Relaxed structures from a DFT study of these cases:
- the reaction Hf* + N2H4(g) → Hf(N2H4)* at a top Hf atom (originally bonded to 6 F; already out on the surface, 6.3 Å from its lattice site) on fluorinated monoclinic HfO2(-111), with 18.3 F per nm²
- the reaction Hf(N2H4)* + 4 F* → Hf vacancy + HfF4(N2H4)(g) at a top Hf atom (originally bonded to 6 F; already out on the surface, 6.3 Å from its lattice site) on fluorinated monoclinic HfO2(-111), with 18.3 F per nm²
- the reaction Hf* + 4 F* → Hf vacancy + HfF4(g) at a top Hf atom (originally bonded to 6 F; already out on the surface, 6.3 Å from its lattice site) on fluorinated monoclinic HfO2(-111), with 18.3 F per nm²
- the reaction Hf* + 4 F* + N2H4(g) → Hf vacancy + HfF4(N2H4)(g) at a top Hf atom (originally bonded to 6 F; already out on the surface, 6.3 Å from its lattice site) on fluorinated monoclinic HfO2(-111), with 18.3 F per nm²
- a top Hf atom (originally bonded to 6 F; already out on the surface, 6.3 Å from its lattice site) carrying 1 N2H4 on fluorinated monoclinic HfO2(-111), with 18.3 F per nm²

They can include metastable forms and reference structures, such as a clean host or a free molecule. Learned potentials proposed many of the starting structures, and made any amorphous part.

A slab (F48H4Hf36N2O48), relaxed in r2SCAN+rVV10 with the first 48 atoms held:
138
Lattice="11.8704 0 0 -4.9449 11.0328 0 0 0 30" pbc="T T F"
F 9.338 1.95 6.002
F 3.736 5.632 6
F -1.868 9.308 6
F 6.496 1.331 6.55
F 0.893 5.012 6.549
F 7.156 8.689 6.55
F 2.478 2.904 6.79
F 8.741 6.584 6.793
F 3.136 10.257 6.793
F -0.059 2.375 6.91
F 6.208 6.051 6.912
F 0.603 9.726 6.913
F 7.902 3.656 7.112
F 2.297 7.333 7.113
F -3.308 11.009 7.113
F 10.588 0.273 7.436
F 4.982 3.952 7.436
F -0.624 7.63 7.437
O 4.238 0.622 7.831
Hf 9.644 2.478 7.787
O -1.368 4.301 7.831
Hf 4.039 6.155 7.787
O 4.898 7.978 7.832
Hf -1.566 9.832 7.787
Hf 6.326 0.195 8.047
Hf 0.721 3.875 8.045
Hf 6.986 7.552 8.046
Hf 3.796 2.488 8.232
Hf -1.809 6.166 8.234
Hf 4.457 9.844 8.233
F 8.348 0.873 8.5
F 2.743 4.551 8.499
F -2.862 8.229 8.502
Hf 0.484 0.349 8.714
Hf 6.749 4.027 8.713
Hf 1.143 7.705 8.713
F 1.806 2.053 8.871
O 5.873 2.157 8.941
F 8.072 5.729 8.873
O 0.267 5.835 8.941
F 2.467 9.407 8.875
O 6.533 9.512 8.942
O -0.677 2.062 9.205
O 5.588 5.74 9.205
O -0.017 9.419 9.206
O 8.494 3.226 9.455
O 2.889 6.904 9.455
O -2.716 10.583 9.456
O 3.799 2.927 10.196
O -1.788 6.595 10.17
O 4.48 10.296 10.163
O 6.592 0.232 10.488
O 1 3.822 10.492
O 7.293 7.566 10.48
O 0.227 0.262 10.821
O 6.481 3.935 10.813
O 0.859 7.619 10.807
Hf 5.481 1.999 11.117
Hf -0.076 5.637 11.093
Hf 6.143 9.327 11.098
O -1.39 4.083 11.249
O 4.877 7.764 11.183
O 4.2 0.43 11.287
Hf -0.277 2.31 11.305
Hf 5.986 6.003 11.279
Hf 0.381 9.671 11.271
Hf 8.539 3.476 11.486
Hf 2.924 7.131 11.516
O -1.579 9.034 11.547
Hf -2.677 10.825 11.499
O 9.646 1.69 11.563
O 4.072 5.357 11.588
Hf 8.355 0.127 11.713
Hf -2.831 7.46 11.706
Hf 2.743 3.824 11.796
O 2.408 9.221 11.944
O 8.04 5.533 11.98
O 1.769 1.83 12.093
O 1.668 5.578 12.188
O 7.257 1.935 12.346
O -3.986 9.249 12.348
O 5.059 10.172 12.638
O 4.415 2.867 12.706
O -1.144 6.449 12.674
O 6.099 6.392 13.334
O 0.406 9.902 13.319
O -0.224 2.663 13.388
O 3.444 7.567 13.541
O 8.91 3.748 13.586
O -2.343 10.94 13.605
O -3.159 7.333 13.883
O 3.012 10.995 13.852
F 0.032 0.106 13.953
F 6.433 3.827 13.951
F 0.84 7.448 14.031
Hf 2.162 9.08 14.044
O 2.349 3.578 14.051
Hf 7.794 5.504 14.073
Hf 1.478 1.678 14.169
F 5.613 1.222 14.295
F 6.17 8.767 14.511
Hf -1.077 7.062 14.621
Hf -3.597 9.355 14.575
Hf 4.987 10.665 14.632
Hf 7.566 1.973 14.678
Hf 4.483 3.303 14.678
F 0.137 4.969 14.737
O 9.644 1.587 14.826
Hf -1.409 3.382 14.92
O 4.092 5.221 14.878
Hf 4.868 7.044 14.933
O -1.595 8.929 15.002
Hf -0.638 10.678 14.972
F 3.395 1.605 15.187
F -2.241 5.458 15.319
F 3.811 9.163 15.432
Hf 2.065 5.035 15.631
F 6.713 5.93 15.687
F 1.087 9.621 15.681
F 1.598 0.045 15.753
F 0.451 2.501 15.764
F 8.337 3.467 15.889
F 2.523 6.924 15.888
F 5.903 2.814 16.015
F 7.59 0.846 16.234
F 7.986 8.457 16.229
F 5.902 10.666 16.325
F -0.267 6.835 16.357
F 3.249 3.621 16.465
F 4.971 7.343 16.804
F -0.635 10.992 16.838
N -1.329 3.615 17.198
F 1.214 4.796 17.312
H 9.844 4.268 17.549
H 10.963 1.683 17.57
H 9.373 2.029 17.591
H -0.434 3.96 17.552
N 10.282 2.36 17.906

A slab (F48H4Hf36N2O48), relaxed in r2SCAN+rVV10 with the first 48 atoms held:
138
Lattice="11.8704 0 0 -4.9449 11.0328 0 0 0 30" pbc="T T F"
F 9.338 1.95 6.002
F 3.736 5.632 6
F -1.868 9.308 6
F 6.496 1.331 6.55
F 0.893 5.012 6.549
F 7.156 8.689 6.55
F 2.478 2.904 6.79
F 8.741 6.584 6.793
F 3.136 10.257 6.793
F -0.059 2.375 6.91
F 6.208 6.051 6.912
F 0.603 9.726 6.913
F 7.902 3.656 7.112
F 2.297 7.333 7.113
F -3.308 11.009 7.113
F 10.588 0.273 7.436
F 4.982 3.952 7.436
F -0.624 7.63 7.437
O 4.238 0.622 7.831
Hf 9.644 2.478 7.787
O -1.368 4.301 7.831
Hf 4.039 6.155 7.787
O 4.898 7.978 7.832
Hf -1.566 9.832 7.787
Hf 6.326 0.195 8.047
Hf 0.721 3.875 8.045
Hf 6.986 7.552 8.046
Hf 3.796 2.488 8.232
Hf -1.809 6.166 8.234
Hf 4.457 9.844 8.233
F 8.348 0.873 8.5
F 2.743 4.551 8.499
F -2.862 8.229 8.502
Hf 0.484 0.349 8.714
Hf 6.749 4.027 8.713
Hf 1.143 7.705 8.713
F 1.806 2.053 8.871
O 5.873 2.157 8.941
F 8.072 5.729 8.873
O 0.267 5.835 8.941
F 2.467 9.407 8.875
O 6.533 9.512 8.942
O -0.677 2.062 9.205
O 5.588 5.74 9.205
O -0.017 9.419 9.206
O 8.494 3.226 9.455
O 2.889 6.904 9.455
O -2.716 10.583 9.456
O 3.799 2.929 10.195
O -1.788 6.596 10.17
O 4.48 10.296 10.164
O 6.592 0.23 10.486
O 1 3.823 10.49
O 7.292 7.566 10.483
O 0.227 0.262 10.821
O 6.481 3.936 10.813
O 0.861 7.621 10.808
Hf 5.482 1.998 11.116
Hf -0.077 5.637 11.092
Hf 6.142 9.328 11.101
O -1.39 4.083 11.249
O 4.877 7.765 11.188
O 4.2 0.431 11.284
Hf -0.276 2.311 11.303
Hf 5.987 6.002 11.279
Hf 0.381 9.673 11.271
Hf 8.538 3.473 11.487
Hf 2.923 7.132 11.517
O -1.578 9.034 11.547
Hf -2.677 10.825 11.498
O 9.648 1.689 11.565
O 4.072 5.358 11.587
Hf 8.355 0.13 11.716
Hf -2.831 7.46 11.708
Hf 2.743 3.825 11.793
O 2.409 9.223 11.947
O 8.043 5.529 11.982
O 1.767 1.833 12.09
O 1.667 5.578 12.188
O 7.255 1.934 12.34
O -3.984 9.249 12.349
O 5.059 10.175 12.642
O 4.414 2.868 12.704
O -1.143 6.45 12.672
O 6.1 6.382 13.334
O 0.411 9.911 13.319
O -0.229 2.66 13.389
O 3.437 7.564 13.546
O 8.911 3.732 13.585
O -2.341 10.945 13.601
F 0.035 0.108 13.949
O -3.158 7.329 13.885
O 3.019 11.005 13.858
F 6.433 3.823 13.951
F 0.835 7.457 14.043
Hf 2.165 9.088 14.046
O 2.35 3.579 14.051
Hf 7.796 5.493 14.073
Hf 1.482 1.676 14.165
F 5.612 1.23 14.297
F 6.174 8.758 14.497
Hf -1.082 7.067 14.618
Hf -3.601 9.355 14.578
Hf 4.996 10.67 14.638
Hf 7.566 1.973 14.702
Hf 4.484 3.304 14.676
F 0.14 4.979 14.745
O 9.649 1.592 14.886
Hf -1.403 3.387 14.917
O 4.094 5.221 14.881
Hf 4.869 7.044 14.927
O -1.596 8.935 14.992
Hf -0.638 10.682 14.972
F 3.394 1.609 15.19
F -2.23 5.447 15.299
F 3.816 9.164 15.428
Hf 2.067 5.026 15.635
F 1.607 0.041 15.75
F 6.722 5.935 15.69
F 1.083 9.619 15.681
F 0.459 2.496 15.755
F 8.323 3.496 15.886
F 2.5 6.917 15.896
F 5.899 2.824 16.021
F 7.55 0.839 16.239
F 7.994 8.444 16.228
F 5.931 10.617 16.311
F -0.329 6.846 16.385
F 3.253 3.622 16.474
F 4.953 7.334 16.8
F -0.638 10.99 16.839
N -1.295 3.512 17.233
F 1.177 4.781 17.296
H -0.317 3.535 17.523
H 10.224 2.622 17.589
H 8.986 4.629 17.692
H -1.451 5.401 17.833
N -1.938 4.534 18.046

A slab (F48H4Hf36N2O48), relaxed in r2SCAN+rVV10 with the first 48 atoms held:
138
Lattice="11.8704 0 0 -4.9449 11.0328 0 0 0 30" pbc="T T F"
F 9.338 1.95 6.002
F 3.736 5.632 6
F -1.868 9.308 6
F 6.496 1.331 6.55
F 0.893 5.012 6.549
F 7.156 8.689 6.55
F 2.478 2.904 6.79
F 8.741 6.584 6.793
F 3.136 10.257 6.793
F -0.059 2.375 6.91
F 6.208 6.051 6.912
F 0.603 9.726 6.913
F 7.902 3.656 7.112
F 2.297 7.333 7.113
F -3.308 11.009 7.113
F 10.588 0.273 7.436
F 4.982 3.952 7.436
F -0.624 7.63 7.437
O 4.238 0.622 7.831
Hf 9.644 2.478 7.787
O -1.368 4.301 7.831
Hf 4.039 6.155 7.787
O 4.898 7.978 7.832
Hf -1.566 9.832 7.787
Hf 6.326 0.195 8.047
Hf 0.721 3.875 8.045
Hf 6.986 7.552 8.046
Hf 3.796 2.488 8.232
Hf -1.809 6.166 8.234
Hf 4.457 9.844 8.233
F 8.348 0.873 8.5
F 2.743 4.551 8.499
F -2.862 8.229 8.502
Hf 0.484 0.349 8.714
Hf 6.749 4.027 8.713
Hf 1.143 7.705 8.713
F 1.806 2.053 8.871
O 5.873 2.157 8.941
F 8.072 5.729 8.873
O 0.267 5.835 8.941
F 2.467 9.407 8.875
O 6.533 9.512 8.942
O -0.677 2.062 9.205
O 5.588 5.74 9.205
O -0.017 9.419 9.206
O 8.494 3.226 9.455
O 2.889 6.904 9.455
O -2.716 10.583 9.456
O 3.809 2.872 10.177
O -1.807 6.588 10.176
O 4.463 10.237 10.203
O 6.627 0.194 10.536
O 0.997 3.878 10.475
O 7.24 7.592 10.511
O 0.208 0.248 10.824
O 6.474 3.909 10.812
O 0.861 7.589 10.808
Hf 5.522 1.955 11.087
Hf -0.136 5.663 11.115
O -1.394 4.092 11.247
Hf 6.135 9.344 11.162
O 4.231 0.407 11.305
Hf -0.298 2.309 11.275
Hf 5.958 5.988 11.287
O 4.854 7.766 11.329
Hf 0.374 9.647 11.302
O 9.622 1.692 11.415
Hf 8.541 3.478 11.507
O 3.988 5.332 11.475
Hf 2.913 7.12 11.487
O -1.597 9.041 11.48
Hf -2.679 10.816 11.51
Hf 2.733 3.779 11.695
Hf -2.86 7.493 11.73
Hf 8.398 0.12 11.786
O 7.984 5.555 11.933
O 1.764 1.849 11.993
O 2.421 9.136 12.004
O 7.258 1.916 12.382
O 1.589 5.551 12.364
O -3.966 9.286 12.387
O 4.476 2.88 12.642
O -1.166 6.56 12.675
O 5.074 10.227 12.759
O 5.895 6.08 13.337
O -0.224 2.587 13.35
O 0.315 9.687 13.36
O 2.675 0.068 13.581
O 9.009 3.942 13.558
O 3.207 7.206 13.604
O 8.581 7.278 13.848
O 2.829 10.845 13.829
O 2.428 3.607 13.857
F 6.502 3.652 14.03
Hf 7.709 5.453 14.032
F 0.1 0.121 14.051
O 9.381 1.583 14.051
Hf 1.506 1.729 14.093
Hf 2.091 8.977 14.086
F 5.452 1.084 14.219
F 0.743 7.275 14.33
F 6.178 8.373 14.257
F -0.197 4.947 14.529
Hf 7.461 1.742 14.623
Hf 4.492 3.242 14.574
Hf 2.023 5.547 14.605
Hf -1.324 6.912 14.705
Hf -3.816 9.232 14.785
Hf 4.957 10.826 14.77
Hf 10.427 3.164 14.94
O -1.719 8.833 14.974
Hf -0.806 10.584 15.008
O 4.036 5.078 15.075
Hf 4.841 6.958 15.083
F 3.95 9.067 15.234
F 3.288 1.818 15.379
F 9.308 5.458 15.486
F 0.656 2.601 15.675
F 6.58 5.779 15.694
F 1.052 9.612 15.699
F -3.04 10.825 15.838
F 8.457 3.062 15.883
F 2.731 7.076 15.884
F 10.587 1.34 16.038
F 5.858 2.575 15.988
F 6.375 9.97 15.985
F 8.196 0.478 16.069
F 1.603 4.845 16.331
F 8.038 8.031 16.262
F -0.556 6.738 16.475
F 4.382 0.062 16.82
F 5.152 7.451 16.875
N -1.018 3.85 17.126
H -0.199 4.462 17.098
H -0.68 3.009 17.589
H 8.987 4.152 17.774
H -1.921 5.457 17.874
N -1.958 4.458 18.055

A slab (F48H4Hf36N2O48), relaxed in r2SCAN+rVV10 with the first 48 atoms held:
138
Lattice="11.8704 0 0 -4.9449 11.0328 0 0 0 30" pbc="T T F"
F 9.338 1.95 6.002
F 3.736 5.632 6
F -1.868 9.308 6
F 6.496 1.331 6.55
F 0.893 5.012 6.549
F 7.156 8.689 6.55
F 2.478 2.904 6.79
F 8.741 6.584 6.793
F 3.136 10.257 6.793
F -0.059 2.375 6.91
F 6.208 6.051 6.912
F 0.603 9.726 6.913
F 7.902 3.656 7.112
F 2.297 7.333 7.113
F -3.308 11.009 7.113
F 10.588 0.273 7.436
F 4.982 3.952 7.436
F -0.624 7.63 7.437
O 4.238 0.622 7.831
Hf 9.644 2.478 7.787
O -1.368 4.301 7.831
Hf 4.039 6.155 7.787
O 4.898 7.978 7.832
Hf -1.566 9.832 7.787
Hf 6.326 0.195 8.047
Hf 0.721 3.875 8.045
Hf 6.986 7.552 8.046
Hf 3.796 2.488 8.232
Hf -1.809 6.166 8.234
Hf 4.457 9.844 8.233
F 8.348 0.873 8.5
F 2.743 4.551 8.499
F -2.862 8.229 8.502
Hf 0.484 0.349 8.714
Hf 6.749 4.027 8.713
Hf 1.143 7.705 8.713
F 1.806 2.053 8.871
O 5.873 2.157 8.941
F 8.072 5.729 8.873
O 0.267 5.835 8.941
F 2.467 9.407 8.875
O 6.533 9.512 8.942
O -0.677 2.062 9.205
O 5.588 5.74 9.205
O -0.017 9.419 9.206
O 8.494 3.226 9.455
O 2.889 6.904 9.455
O -2.716 10.583 9.456
O 3.81 2.874 10.177
O -1.808 6.588 10.175
O 4.463 10.238 10.203
O 6.627 0.195 10.537
O 0.997 3.878 10.473
O 7.238 7.59 10.509
O 0.208 0.248 10.823
O 6.476 3.909 10.813
O 0.861 7.589 10.808
Hf 5.522 1.957 11.087
Hf -0.136 5.663 11.114
O -1.393 4.093 11.242
Hf 6.133 9.343 11.161
O 4.232 0.408 11.305
Hf -0.296 2.309 11.272
Hf 5.959 5.987 11.289
O 4.854 7.765 11.33
Hf 0.374 9.647 11.302
O 9.623 1.694 11.417
Hf 8.544 3.482 11.511
O 3.989 5.333 11.476
Hf 2.912 7.119 11.488
O -1.597 9.039 11.479
Hf -2.678 10.814 11.507
Hf 2.733 3.781 11.695
Hf -2.863 7.492 11.728
Hf 8.398 0.122 11.786
O 7.983 5.556 11.938
O 1.77 1.847 11.988
O 2.419 9.136 12.004
O 7.261 1.919 12.384
O 1.589 5.549 12.363
O -3.969 9.286 12.383
O 4.477 2.882 12.641
O -1.17 6.56 12.673
O 5.072 10.226 12.759
O -0.22 2.587 13.341
O 5.899 6.083 13.34
O 0.313 9.689 13.36
O 2.673 0.059 13.579
O 9.029 3.959 13.565
O 3.209 7.207 13.605
O 8.578 7.283 13.847
O 2.829 10.844 13.829
O 2.427 3.607 13.856
F 6.504 3.655 14.027
Hf 7.713 5.454 14.044
F 0.093 0.125 14.051
O 9.383 1.583 14.053
Hf 1.511 1.725 14.083
Hf 2.091 8.974 14.085
F 5.453 1.085 14.216
F 0.741 7.275 14.298
F 6.173 8.382 14.26
F -0.202 4.947 14.53
Hf 7.459 1.744 14.625
Hf 4.492 3.248 14.572
Hf 2.01 5.543 14.617
Hf -1.326 6.919 14.697
Hf -3.819 9.239 14.784
Hf 4.951 10.825 14.769
Hf 10.441 3.151 14.942
O -1.723 8.837 14.982
Hf -0.803 10.584 15.005
O 4.029 5.081 15.077
Hf 4.837 6.958 15.077
F 3.942 9.067 15.238
F 3.29 1.817 15.372
F 9.298 5.494 15.52
F 0.644 2.589 15.657
F 6.572 5.782 15.696
F 1.049 9.609 15.699
F -3.052 10.838 15.835
F 8.445 3.072 15.868
F 2.707 7.076 15.883
F 5.852 2.577 15.985
F 6.365 9.982 15.989
F 8.19 0.479 16.07
F 10.569 1.348 16.06
F 1.601 4.811 16.332
F 8.021 8.046 16.263
F -0.504 6.748 16.446
F 4.377 0.062 16.818
F 5.134 7.449 16.873
N -1.15 3.958 17.115
H -0.734 4.893 17.085
H 9.797 4.109 17.517
H -0.543 2.249 17.94
H 0.575 3.414 17.914
N -0.4 3.236 18.136

A slab (F48H4Hf36N2O48), relaxed in r2SCAN+rVV10 with the first 48 atoms held:
138
Lattice="11.8704 0 0 -4.9449 11.0328 0 0 0 30" pbc="T T F"
F 9.338 1.95 6.002
F 3.736 5.632 6
F -1.868 9.308 6
F 6.496 1.331 6.55
F 0.893 5.012 6.549
F 7.156 8.689 6.55
F 2.478 2.904 6.79
F 8.741 6.584 6.793
F 3.136 10.257 6.793
F -0.059 2.375 6.91
F 6.208 6.051 6.912
F 0.603 9.726 6.913
F 7.902 3.656 7.112
F 2.297 7.333 7.113
F -3.308 11.009 7.113
F 10.588 0.273 7.436
F 4.982 3.952 7.436
F -0.624 7.63 7.437
O 4.238 0.622 7.831
Hf 9.644 2.478 7.787
O -1.368 4.301 7.831
Hf 4.039 6.155 7.787
O 4.898 7.978 7.832
Hf -1.566 9.832 7.787
Hf 6.326 0.195 8.047
Hf 0.721 3.875 8.045
Hf 6.986 7.552 8.046
Hf 3.796 2.488 8.232
Hf -1.809 6.166 8.234
Hf 4.457 9.844 8.233
F 8.348 0.873 8.5
F 2.743 4.551 8.499
F -2.862 8.229 8.502
Hf 0.484 0.349 8.714
Hf 6.749 4.027 8.713
Hf 1.143 7.705 8.713
F 1.806 2.053 8.871
O 5.873 2.157 8.941
F 8.072 5.729 8.873
O 0.267 5.835 8.941
F 2.467 9.407 8.875
O 6.533 9.512 8.942
O -0.677 2.062 9.205
O 5.588 5.74 9.205
O -0.017 9.419 9.206
O 8.494 3.226 9.455
O 2.889 6.904 9.455
O -2.716 10.583 9.456
O 3.782 2.903 10.193
O -1.788 6.57 10.171
O 4.477 10.299 10.16
O 6.581 0.206 10.471
O 1.008 3.857 10.533
O 7.271 7.556 10.465
O 0.215 0.26 10.799
O 6.48 3.941 10.816
O 0.873 7.61 10.822
Hf 5.46 2.001 11.114
Hf -0.074 5.649 11.119
Hf 6.147 9.319 11.071
O 4.872 7.775 11.192
O 4.197 0.417 11.293
Hf -0.282 2.302 11.251
O -1.373 4.083 11.321
Hf 5.968 5.988 11.293
Hf 0.374 9.673 11.304
Hf 8.538 3.502 11.522
O 4.024 5.359 11.527
Hf 2.93 7.147 11.517
Hf -2.674 10.829 11.485
O 9.65 1.696 11.59
O -1.579 9.036 11.552
Hf 8.34 0.12 11.699
Hf -2.86 7.454 11.699
Hf 2.773 3.793 11.835
O 8.025 5.546 11.999
O 2.41 9.244 11.977
O 1.753 1.805 12.065
O 7.222 1.903 12.285
O 1.667 5.594 12.348
O -3.981 9.261 12.305
O -1.19 6.537 12.621
O 5.107 10.21 12.612
O 4.469 2.872 12.711
O 5.956 6.24 13.338
F -0.22 2.5 13.361
O 0.459 9.999 13.374
O 3.437 7.559 13.511
O 8.675 3.665 13.612
O -2.312 10.893 13.629
O 8.043 0.006 13.89
O -3.249 7.335 13.86
F 0.808 7.459 13.945
O 2.291 3.593 13.963
Hf 7.641 5.385 14.115
Hf 2.204 9.1 14.101
Hf 1.481 1.626 14.176
O 0.205 0.02 14.27
F -0.106 4.976 14.278
F 6.164 8.69 14.443
Hf 7.675 2.096 14.458
Hf -3.528 9.316 14.457
F 5.678 1.3 14.627
O 6.434 3.771 14.647
Hf -1.219 6.823 14.59
Hf 5.171 10.698 14.551
F 9.754 1.617 14.771
Hf 4.477 3.391 14.78
Hf 1.787 5.528 14.85
O 3.9 5.284 14.924
Hf 4.817 7.063 15.035
O -1.533 8.786 15.023
F 3.362 1.623 15.108
Hf -0.622 10.63 15.053
F 9.327 5.542 15.448
F 3.955 9.235 15.385
F 6.7 6.271 15.704
F 2.544 7.26 15.718
F 1.125 9.608 15.737
F -2.698 10.779 16.024
F 0.803 1.801 16.102
F 0.114 6.54 16.071
F 7.714 1.828 16.337
F 7.628 9.094 16.341
F 1.728 4.495 16.431
F 5.768 10.803 16.541
F 4.499 3.138 16.682
F 4.573 0.129 16.886
F 4.862 7.395 16.904
Hf 0.701 0.037 17.519
H 3.26 1.297 17.801
H 2.413 3.247 18.007
N 2.417 1.284 18.38
F -0.323 1.126 18.674
N 2.158 2.659 18.794
F -3.704 9.84 18.835
H 1.151 2.737 18.896
H 2.716 0.797 19.224

A slab (F48H4Hf36N2O48), relaxed in r2SCAN+rVV10 with the first 48 atoms held:
138
Lattice="11.8704 0 0 -4.9449 11.0328 0 0 0 30" pbc="T T F"
F 9.338 1.95 6.002
F 3.736 5.632 6
F -1.868 9.308 6
F 6.496 1.331 6.55
F 0.893 5.012 6.549
F 7.156 8.689 6.55
F 2.478 2.904 6.79
F 8.741 6.584 6.793
F 3.136 10.257 6.793
F -0.059 2.375 6.91
F 6.208 6.051 6.912
F 0.603 9.726 6.913
F 7.902 3.656 7.112
F 2.297 7.333 7.113
F -3.308 11.009 7.113
F 10.588 0.273 7.436
F 4.982 3.952 7.436
F -0.624 7.63 7.437
O 4.238 0.622 7.831
Hf 9.644 2.478 7.787
O -1.368 4.301 7.831
Hf 4.039 6.155 7.787
O 4.898 7.978 7.832
Hf -1.566 9.832 7.787
Hf 6.326 0.195 8.047
Hf 0.721 3.875 8.045
Hf 6.986 7.552 8.046
Hf 3.796 2.488 8.232
Hf -1.809 6.166 8.234
Hf 4.457 9.844 8.233
F 8.348 0.873 8.5
F 2.743 4.551 8.499
F -2.862 8.229 8.502
Hf 0.484 0.349 8.714
Hf 6.749 4.027 8.713
Hf 1.143 7.705 8.713
F 1.806 2.053 8.871
O 5.873 2.157 8.941
F 8.072 5.729 8.873
O 0.267 5.835 8.941
F 2.467 9.407 8.875
O 6.533 9.512 8.942
O -0.677 2.062 9.205
O 5.588 5.74 9.205
O -0.017 9.419 9.206
O 8.494 3.226 9.455
O 2.889 6.904 9.455
O -2.716 10.583 9.456
O 3.782 2.91 10.192
O -1.784 6.574 10.171
O 4.48 10.305 10.156
O 6.58 0.208 10.465
O 1.011 3.859 10.537
O 7.273 7.552 10.46
O 0.215 0.261 10.798
O 6.478 3.942 10.816
O 0.876 7.613 10.82
Hf 5.456 2.001 11.111
Hf -0.072 5.653 11.12
Hf 6.154 9.316 11.067
Hf -0.285 2.304 11.248
O 4.873 7.776 11.179
O 4.196 0.415 11.289
O -1.375 4.087 11.309
Hf 5.973 5.992 11.293
Hf 0.377 9.673 11.298
Hf 8.538 3.506 11.52
O 4.032 5.361 11.543
Hf 2.935 7.153 11.521
Hf -2.675 10.818 11.488
O 9.648 1.697 11.595
O -1.572 9.038 11.558
Hf 8.336 0.124 11.687
Hf -2.859 7.457 11.702
Hf 2.771 3.803 11.832
O 8.029 5.543 11.997
O 2.412 9.247 11.975
O 1.755 1.804 12.061
O 7.217 1.907 12.281
O 1.671 5.604 12.347
O -3.978 9.256 12.291
O -1.175 6.544 12.626
O 5.089 10.196 12.605
O 4.45 2.85 12.711
F -0.226 2.52 13.34
O 5.978 6.284 13.334
O 0.477 10.01 13.367
O 3.459 7.589 13.515
O 8.692 3.665 13.616
O -2.289 10.916 13.655
O -3.229 7.335 13.84
O 8.05 0.025 13.879
O 2.292 3.597 13.962
F 0.817 7.475 13.965
Hf 1.482 1.618 14.139
Hf 7.652 5.392 14.116
Hf 2.216 9.114 14.105
O 0.188 0.035 14.177
F -0.1 4.984 14.289
Hf 7.677 2.106 14.446
F 6.149 8.721 14.474
Hf -3.55 9.3 14.505
Hf 5.181 10.704 14.522
F 5.655 1.311 14.65
O 6.42 3.768 14.567
Hf -1.214 6.849 14.592
F 9.753 1.611 14.828
Hf 4.468 3.387 14.767
O 3.899 5.286 14.91
Hf 1.783 5.513 14.888
Hf 4.823 7.06 15.037
O -1.517 8.822 15.016
Hf -0.624 10.645 15.014
F 3.313 1.637 15.195
F 9.336 5.555 15.444
F 3.954 9.28 15.41
F 6.654 6.181 15.713
F 2.553 7.26 15.722
F 1.152 9.685 15.738
F 0.646 2.042 15.976
F 0.122 6.529 16.083
F -3.041 10.87 16.055
F 7.85 8.626 16.241
F 7.681 1.884 16.335
F 1.789 4.479 16.479
F 5.947 10.808 16.531
F 4.6 3.16 16.669
F 4.371 0.016 16.901
F 4.869 7.418 16.902
Hf 0.6 0.601 17.584
H 3.313 1.341 17.848
H 2.487 2.724 17.763
N 2.435 1.779 18.15
F -0.408 1.799 18.634
F -3.822 10.335 18.841
N 2.536 1.938 19.602
H 1.65 2.335 19.904
H 2.564 0.995 19.983
